Computed values

compound; space group; system; experiment; theory; vacuum work function [eV]
AgHf2Nb; P4/mmm, no. 123; (110) surface, 7.1 Å thick; -; HISS; 4.28
RhTa; Pmma, no. 51; (001) surface, 14.3 Å thick; -; GGA-PBEsol; 4.62
MnPt2Zr; I4/mmm, no. 139; (100) surface, 10.0 Å thick; -; r²SCAN; 4.16
NbIr8; I4/mmm; (110) surface, 17.4 Å film; -; r²SCAN; 5.24
Mo8Nb2W; C2/m, no. 12; (001) surface, 20.4 Å thick; -; GGA-PBEsol; 3.82
BaS3Y2; P-3m1, no. 164; (10-10) surface, 3.4 Å thick; -; r²SCAN; 3.74
Ga3RhSc2; P63/mmc, no. 194; (10-10) surface, 13.6 Å thick; -; HSE12s; 3.53
PtSiZr4; P4/mcc, no. 124; (101) surface, 6.2 Å thick; -; r²SCAN; 3.50
AgInSr3; -; film, in (001) orientation,, thickness ≈ 11 Å, indexed as {110} in the underlying tetragonal cell, Sn substituted for the outermost In; -; vdW-DF-C09; 2.14
O4TaTi; P2/c, no. 13; (010) surface, 16.9 Å thick; -; GGA-PBEsol; 4.10
tetragonal yttrium disilicide; -; (110) surface, 5.5 Å thick; YSi2 (phase not stated): work function 3 eV; r²SCAN; 3.89
Ag4Se5Sn2; R-3m, no. 166; (10-11) surface, 7.2 Å thick; -; HSE; 5.45